First-principles data

With HSE, we obtain for SrMgAg5 (I-4m2) (uniaxial [001] strain of +0.75%) a density of states within about 0.2 eV of the Fermi level of 0.369 states/eV per atom, an energy relative to the unstrained cell of 0.318 meV/atom and a uniaxial stress, positive in tension of 0.560 GPa.

With DFT-LDA, we obtain for Ta4CuNiAl4 (Amm2) a density of states within about 0.2 eV of the Fermi level of 0.580 states/eV per atom.

Calculations on YOs (P6_3/mmc) with HSE yield a density of states within about 0.2 eV of the Fermi level of 0.359 states/eV per atom and a mean Fermi velocity of 7.738 10⁵ m/s.

Calculations on HfRuCuSi2 (I-4m2) (+2.25% equibiaxial strain in (001)) with SCAN yield a density of states within about 0.2 eV of the Fermi level of 0.618 states/eV per atom.

Calculations on Ru2Al3 (P-3m1) with optPBE-vdW yield a density of states within about 0.2 eV of the Fermi level of 0.396 states/eV per atom.

Calculations on LaPtZn2 (R3m) with rSCAN yield a density of states within about 0.2 eV of the Fermi level of 0.597 states/eV per atom and a mean Fermi velocity of 4.553 10⁵ m/s.

With r²SCAN, we obtain for TaIrGe (P-62m) a density of states within about 0.2 eV of the Fermi level of 0.751 states/eV per atom.

With DFT-LDA, we obtain for AgYScAl (F-43m) (same cell size and shape as MgYScAl) a density of states within about 0.2 eV of the Fermi level of 0.948 states/eV per atom and a mean Fermi velocity of 2.473 10⁵ m/s.

With GGA-PBEsol, we obtain for Hf4IrAu (P4/mmm) (uniaxial [001] strain of +3%) a density of states within about 0.2 eV of the Fermi level of 0.523 states/eV per atom and a uniaxial stress, positive in tension of 2.932 GPa.

Calculations on SrAl2SnSi (I4mm) with HSE (remark: doubtful: it relaxed to a cell whose proportions differ from the given one's by over 8%) yield a density of states within about 0.2 eV of the Fermi level of 0.205 states/eV per atom.

Calculations on PtAg3 (Pm-3m) (under 2 GPa) with WC (remark: doubtful) yield a density of states within about 0.2 eV of the Fermi level of 0.294 states/eV per atom.

With GGA-PBEsol, we obtain for Ca2HgNSb (P4/mmm) a density of states within about 0.2 eV of the Fermi level of 0.279 states/eV per atom.

With HISS, we obtain for Nb5Fe (Cmmm) (on the lattice of V5Fe) a density of states within about 0.2 eV of the Fermi level of 0.437 states/eV per atom.

With r2SCAN+SOC, we obtain for Mg4Ag3Ga (P4/mmm) a density of states within about 0.2 eV of the Fermi level of 0.258 states/eV per atom.

With optB88-vdW, we obtain for Hf2TaSe3Te3 (P3m1) (-3% equibiaxial strain in (0001)) a density of states within about 0.2 eV of the Fermi level of 0.443 states/eV per atom, an energy relative to the unstrained cell of 19.48 meV/atom and a mean in-plane stress, positive in tension of -3.932 GPa.

With WC, we obtain for Sn2GeSi5 (P3m1) (remark: doubtful: the average over energy may be far from the value at the Fermi level itself, and can even change the other way) a density of states within about 0.2 eV of the Fermi level of 0.097 states/eV per atom.

With HSE, we obtain for Ta4Ru3 (P6/mmm) a density of states within about 0.2 eV of the Fermi level of 1.043 states/eV per atom.

Calculations on Ti3AuN (Pm-3m) (+1% equibiaxial strain in (001)) with r²SCAN yield a density of states within about 0.2 eV of the Fermi level of 0.645 states/eV per atom, a spin polarisation near the Fermi level of 50.64 %, a largest spin moment on one atom of 0.298 μB, an energy relative to the unstrained cell of 0.795 meV/atom and a mean in-plane stress, positive in tension of 2.284 GPa.

With optB88-vdW, we obtain for LiZrCu4 (F-43m) a density of states within about 0.2 eV of the Fermi level of 0.591 states/eV per atom.

Calculations on YGa2 (Cmcm) with HSE yield a density of states within about 0.2 eV of the Fermi level of 0.366 states/eV per atom.

With optB88-vdW, we obtain for Ca2NiP (Amm2) a density of states within about 0.2 eV of the Fermi level of 0.677 states/eV per atom, a mean Fermi velocity of 2.482 10⁵ m/s, a Drude plasma energy (mean over directions) of 2.634 eV and a resistivity times mean free path, ρλ (mean over directions) of 22.49 10⁻¹⁶ Ω m².

With MS0, we obtain for Ti2CN (Pmmn) a density of states within about 0.2 eV of the Fermi level of 0.265 states/eV per atom.

Calculations on Lu2Co2Al (Immm) with HISS (remark: doubtful: it relaxed to a cell whose proportions differ from the given one's by over 8%) yield a density of states within about 0.2 eV of the Fermi level of 0.333 states/eV per atom.

With r²SCAN, we obtain for MoSi2-type Ti2Pd a density of states within about 0.2 eV of the Fermi level of 0.588 states/eV per atom, a mean Fermi velocity of 4.475 10⁵ m/s, a shear modulus (Hill average) of 67.46 GPa, a Young's modulus (Hill average) of 176.4 GPa, an elastic constant C11 of 243.8 GPa and an elastic constant C12 of 99.66 GPa.

With r2SCAN+rVV10, we obtain for ScCo3Al2 (P4/mmm) a density of states within about 0.2 eV of the Fermi level of 0.389 states/eV per atom.

With MS-B86bl, we obtain for Ti2As (I4/mmm) a density of states within about 0.2 eV of the Fermi level of 0.649 states/eV per atom.

With r²SCAN, we obtain for TaCo2B4 (Immm) a density of states within about 0.2 eV of the Fermi level of 0.252 states/eV per atom.

With HSE, we obtain for Rh5Sn (R32) a density of states within about 0.2 eV of the Fermi level of 1.075 states/eV per atom.

Calculations on Ge4Si3C (Pm) (-1.2% equibiaxial strain in (100)) with DFT-LDA yield a density of states within about 0.2 eV of the Fermi level of 0.126 states/eV per atom.

With GGA-PBEsol, we obtain for Sr2IrO3 (Immm) a density of states within about 0.2 eV of the Fermi level of 0.246 states/eV per atom, a shear modulus (Hill average) of 68.01 GPa, a Young's modulus (Hill average) of 172.0 GPa, a Poisson's ratio (Hill average) of 0.265, a longitudinal speed of sound in a polycrystal of 5.229 km/s and a transverse speed of sound in a polycrystal of 2.959 km/s.

With HSE, we obtain for FePt2Ni (P4/mmm) (-2.25% [001] uniaxial strain, lateral dimensions fixed) a density of states within about 0.2 eV of the Fermi level of 0.265 states/eV per atom, a spin polarisation near the Fermi level of -43.72 %, a largest spin moment on one atom of 3.738 μB, an energy relative to the unstrained cell of 7.273 meV/atom and a uniaxial stress, positive in tension of -7.481 GPa.

With r2SCAN+SOC, we obtain for Rh3Sn (I4/mmm) (-2% equibiaxial strain in (100)) a density of states within about 0.2 eV of the Fermi level of 1.266 states/eV per atom and a mean Fermi velocity of 2.009 10⁵ m/s.